Simulation summary

Compound & Space group & Case & Functional & Calculated band gap [eV] \\
\hline
MgZnC3 & P2/m & 1 + 1 superlattice & revTPSS & 0.6 \\
AlGaN2 & P3m1 & 3 + 3 superlattice & AM05 & 2.4 \\
Cr6SnGe & P-6m2 & 1 + 1 superlattice & HSE06 & 0.0 \\
trigonal HgCdSeS & P3m1, No. 156 & superlattice with 3/3 periodicity & PBEsol & 0.0 \\
orthorhombic MoPtSi (molybdenum platinum silicide) & Pnma, No. 62 & - & HSE06 & 0.0 \\
tetragonal GeSiC & I$\bar{4}$m2, No. 119 & - & LDA & 0.0 \\
CaMgLa2Ga8 & P-4m2 & 2 + 2 superlattice & r2SCAN & 0.0 \\
tetragonal BaSe$_2$Te & P$\bar{4}$2$_1$m, No. 113 & - & HSE06 & 1.9 \\
PbAt$_2$ & - & sheet, double layer, interlayer rotation 180°, At–At eclipsed across the interface & HSE06 & 2.5 \\
tetragonal NbAu$_3$Zn$_2$ intermetallic & P4/mmm, No. 123 & - & LDA & 0.0 \\
LiNbO3-type ZnGeO3 & R3c & - & LAK & 2.5 \\
ScCoBC & Pmm2 & 3 + 3 superlattice & WC & 0.0 \\